Simulation summary

crystal, space group, case, method, remark, result
wurtzite AlN, P63mc, "Ge on Al's site next to Zr on Al's site, charge -1, spin 1/2, about Cs symmetry, nucleus: Zr with 4 N at 2.01 to 2.28 Å and 1 Ge at 2.60 Å, part of the defect and with the most spin", r2SCAN on HSE06 geometries, not checked against measurements, ⁹¹Zr quadrupole coupling constant CQ 38.6 MHz
amorphous In-Zn oxide (In:Zn = 1:3), -, "O atom (bonded to 2 In and 2 Zn at 1.95 to 2.12 Å), defect-free, quenched sample 5", HSE06 on r2SCAN geometries, such values missed their lab check; a learned potential made the glass, ¹⁷O NMR quadrupolar coupling parameter C_Q -2.65 MHz
TiN(001)/a-ZrO₂/TiN(001) stack with 5.2 extra O atoms per nm², -, Zr atom (bonded to 5 O at 2.06 to 2.33 Å and 2 N at 2.09 to 2.73 Å; bonded to the added N; 2.7 Å into the amorphous ZrO2 from the electrode's outer plane) at N on O's site (2.0 Å into the amorphous ZrO2 from the electrode's outer plane) in a stack, r2SCAN ΔSCF, atoms' shifts narrowly missed their lab check; one small model of the interface; the oxide's binding energies are probably too high, "ΔBE (Zr 3d, Fermi-referenced solid minus vacuum-referenced ZrF₄ gas) -9.39 eV"
gas-phase ion-pair formation e⁻ + AsH(NEtMe)2 → AsH(NEtMe)⁻ + NEtMe⁺ (rearranged) + e⁻, -, -, PBE0-D3(BJ)//ωB97X-D3(BJ), not checked against measurements, reaction threshold energy from thermochemistry at 0 K 6.57 eV
ZrSiO4, I41/amd, "interstitial H, net spin 1 μB at charge 0 and 0 μB at charge -1, in a metastable form at charge 0", DD-r2SCAN + one-dimensional multiphonon theory with HSE06 coupling, "one charge is never the lowest (negative U); one vibration describes it poorly; such values missed their lab check badly, and real capture can be far faster", "direct nonradiative multiphonon electron capture cross section at T = 300 K, initial charge state 0 1.1e-15 cm²"
"hydroxylated α-Al2O3(0001), with 15.3 bridging OH per nm²", -, "reaction O-H* + O-Zr(NEtMe)3* → (O)2Zr(NEtMe)2* + HNEtMe (later ligand exchange; following O-H* + Zr(NEtMe)4 → O-Zr(NEtMe)3* + HNEtMe; the grafted Zr is bonded to one O and two OH of the surface), 1.37 nm² cell", rev-vdW-DF2//r2SCAN+rVV10, not checked against measurements, "reaction energy ΔE with the products at infinite separation 0.64 eV; reaction energy to separated products at the most favourable site found 0.13 eV; reaction energy to the bound products, pre-desorption -0.30 eV; E_des of the gas-phase product 0.93 eV"
gas-phase ligand-exchange TS for BCl₂CH₂CH₃ + Zn(C₂H₅)₂ → BCl(CH₂CH₃)₂ + Zn(C₂H₅)Cl, -, on the singlet surface, ωB97X-D3(BJ), -, imag. freq. (abs. value) 260 cm-1; length of the extra chlorine-zinc bond connecting the two reaction partners 2.77 angstrom; Cl–Zn Mayer BO (additional inter-reactant bond) 0.15; sum of Hirshfeld charges on the atoms of the first reactant -0.03 e
monoclinic ZrO₂, -, "scandium-scandium pair (Sc_Zr–Sc_Zr), charge -1, spin 1/2, about C1 symmetry, nucleus: O with 2 Zr at 2.02 to 2.05 Å and 1 Sc at 2.15 Å, 2.76 Å from the atom with the most spin", r2SCAN on HSE06 geometries, this charge is never the stable one, ¹⁷O quadrupole coupling constant 0.85 MHz; integrated spin magnetization in the atom's Voronoi volume 0.033 electrons
"diamond(111), with one H on each top C atom", -, "ordered monolayer of the alkene C20H40 (C-H* + R-CH=CH2 → C-CH2CH2R*, R = octadecyl), 5.21 molecules per nm², 2 per cell", rev-vdW-DF2, this kind of calculation missed its lab check; such tilts were far too large, average tilt of the tails away from the perpendicular to the surface 24.5 degrees
amorphous Ga-Zn oxide (Ga:Zn = 5:1), -, "O atom (bonded to 2 Ga and 1 Zn; 2.16 Å from the defect) at interstitial H (charge +1; as a hydroxyl; nearest metals Ga at 2.4 Å, Ga at 2.5 Å, Ga at 2.9 Å, Ga at 3.1 Å and Zn at 3.3 Å)", LAK on r2SCAN geometries, such values missed their lab check; a learned potential made the glass, ¹⁷O NMR quadrupolar coupling parameter C_Q -4.51 MHz
HfO2/SiO2 on Si(110), -, Hf atom (bonded to 6 O at 2.03 to 2.27 Å; 2.2 Å from the defect's centre; 3.2 Å into the amorphous HfO2 from the SiO2/HfO2 interface nearest the channel's upper face) at an O vacancy (charge +2; 2.9 Å into the amorphous HfO2 from the SiO2/HfO2 interface nearest the channel's upper face) in a stack, r2SCAN ΔSCF on HSE06 geometries, "atoms' shifts narrowly missed their lab check; one small model of the interface; atoms move off their sites; the defect has rebonded away from its first site; without the defect, a final state kept from drawing electrons into an empty level; a final state kept from drawing electrons into an empty level; the frozen core made Hf's shifts 21% too large in test molecules", "EB(Hf 4f, with defect) − EB(Hf 4f, same atom without defect) 0.65 eV"
Ru(Me-amd)2(CO)2 adsorbed on Ru(0001), -, "Me-amd: N,N'-dimethylacetamidinate", r2SCAN+rVV10//rev-vdW-DF2, the same calculation in rev-vdW-DF2 missed its lab check on binding energies, free energy of adsorption with harmonic vibrational contributions at 200 °C and 10 Pa -3.53 eV; free energy of adsorption with harmonic vibrational contributions at 300 °C and 10 Pa -3.10 eV; free energy of adsorption with harmonic vibrational contributions at 400 °C and 10 Pa -2.68 eV
"t-Hf₀.₅Zr₀.₅O₂ (101) slab in vacuum (P42/nmc, 5 cation layers)", -, "3.6 x 3.6 x 5.2 Å reference cell for hkl, interleaved Hf and Zr planes, top and bottom surfaces each with 3 HCl adsorbed per 45 Å² cell", r2SCAN+rVV10, not checked against measurements; the bare film is only metastable; it may have no barrier to the lower form; only metastable, "mean HCl uptake energy per molecule, relative to the adsorbate-free film (negative if downhill) -1.503 eV"
"TiO₂-terminated (001) surface of tetragonal SrTiO₃, bare before adsorbing 2.5 HBr per nm²", -, "reaction HBr(g) → HBr(surface, split or whole), 1.21 nm² supercell", r2SCAN+rVV10, "not checked against measurements; a rebuilt layer, which a real surface needn't reach", mean energy of reaction for building up this coverage from zero -1.91 eV; mean ΔE_rxn from 0.8 nm⁻² up to this coverage -1.86 eV
gaseous SiH2(OEt)2, -, name: diethoxysilane, binary-encounter-Bethe (BEB) theory on G0W0 levels//ωB97X-D3(BJ), not checked against measurements, total ionisation cross section σ_ion for 12 eV electrons 0.219 Å²; total ionisation cross section σ_ion for 15 eV electrons 1.71 Å²; total ionisation cross section σ_ion for 20 eV electrons 5.71 Å²; total ionisation cross section σ_ion for 30 eV electrons 11.9 Å²; total ionisation cross section σ_ion for 50 eV electrons 17.2 Å²; total ionisation cross section σ_ion for 70 eV electrons 18.5 Å²
bare p(2×2)-reconstructed Si₀.₅Ge₀.₅(100) surface with buckled dimers, -, "one impact of a neutral 50 eV Ar atom, along the surface normal, aimed 0.1 Å off the midpoint of the widest opening between the top atoms, line of flight 0.51 Å from Ge 2.9 Å down and 1.52 Å from Ge 4.3 Å down from the top, substrate at 0 K", r2SCAN molecular dynamics, "not checked against measurements; the slab is thin for this impact; not converged with the k-mesh; one trajectory, not a mean", "number of original slab bonds still broken between the remaining atoms after relaxation 4; new-bond count of the slab between retained atoms, after relaxing 9"
aqueous [Rh(C3H4N2)(H2O)5]³⁺, -, "octahedral, singlet, ligand bound by 1 ring N, protonated at ring N; ligand, in any protonation state: imidazole", ωB97M-V/SMD//B3LYP-D4 with no outer waters, -, Wiberg bond index between Rh and the ring N of the ligand 0.54; WBI_min(Rh–OH2) 0.27; max. WBI(Rh–OH2) 0.36
reaction Al(C2H5)2(Cp)* → Al(C2H5)(Cp)* + C2H5* on Al-terminated RuAl(100), -, -, RPBE//rev-vdW-DF2, "an adsorbate's ring lies on the surface, and has nearly left its metal", Ea from the adsorbed reactant 0.87 eV
CHNH₂_ads → CHNH_ads + H_ads on aluminum-terminated NiAl(100), -, -, harmonic transition-state theory on optB88-vdW//rev-vdW-DF2, the same calculation in rev-vdW-DF2 missed its lab check on barriers, "log10 of the rate constant of the forward reaction in s⁻¹ at 200 °C 6.0; log10 of the rate constant of the forward reaction in s⁻¹ at 300 °C 7.3; log10 of the rate constant of the forward reaction in s⁻¹ at 400 °C 8.2; log10 kb (s⁻¹ per site, unit coverages) at 300 °C -3.1"
anatase TiO₂(101) with a fluorinated surface of 5.2 terminal and 5.2 bridging F per nm², -, "etch step *TiF + *O + HF(g) + H2O(g) → *TiF-F + *O-H + H2O(g), where F is shared with Ti (HF splitting its H-F bond over TiF and O, with H2O as the proton's relay), at a site with one Ti that starts bonded to O at 1.86, O at 1.93, O at 1.93, O at 1.96, O at 2.00 and F at 1.98 Å, 1.16 nm² cell", r2SCAN+rVV10, -, "theoretical electronic gap of the starting thin slab model, counting surface states 2.93 eV; theoretical electronic band gap of the thin slab model at the end of the step, including surface states, with any evolved gas removed 2.93 eV"
rhombohedral InGaZnO₄ (R3m) with Sb substituting for 11.1% of the Ga (1.4×10²¹ dopants per cm³), -, "Ga and Zn ordered into separate layers, periodic C1h impurity centers in the neutral charge state, lattice vectors from r2SCAN before doping, SOC off", HSE06 on r2SCAN geometries, "not checked against measurements; another form is close in energy, and other methods may prefer it", "theoretical in-gap impurity band centroid above the valence band edge 2.23 eV; theoretical energy of the in-gap impurity band bottom with respect to the valence band edge 1.78 eV; theoretical top of the impurity band in the band gap, measured from the valence band maximum 2.33 eV; electron occupancy of the impurity band in the bandgap 100 %; Sb character of the in-gap impurity band 32 %; fraction of the in-gap impurity band localized on the nearest neighbors of Sb 48 %"
amorphous In-Ga-O with In:Ga = 1:5, -, "In atom (bonded to 6 O; 3.68 Å from the defect) at an O vacancy holding one H (charge +1; as H on metal; the missing O was bonded to 3 Ga; nearest metals Ga at 2.0 Å, Ga at 2.1 Å, Ga at 2.2 Å, In at 3.5 Å and In at 3.7 Å)", LAK on r2SCAN geometries, "such values missed their lab check, which had only other elements; a learned potential made the glass", C_Q(¹¹⁵In) -217 MHz
a Si vacancy with added H near the interface of Si3N4 on Si(001), -, 3.8 Å into the Si from interface 1, r²SCAN, one site in one model; the defect moves or rebonds away from this site; includes a wider rearrangement of the stack; the carrier is trapped on other atoms nearby; not checked against measurements, "dissociation energy for release of a free H atom, defect charge q = 0 in both initial and final states 2.61 eV"
the third intermediate in the aqueous cleavage of the Si-O bond of Si(C(CH3)3)(OH)2-OSiH3 (a cluster model of a low-k film or a silane's monolayer) by HF with H3O⁺, -, "3 further explicit waters, etchant at 1 mol/L, its parts already together, associative path; at this point: adduct", B3LYP-D4/C-PCM, -, "length of the Si–O bond to the leaving group 2.003 angstrom; silicon–fluorine distance in the new bond 1.695 angstrom; ∠(new bond, bond to LG) 169 degrees"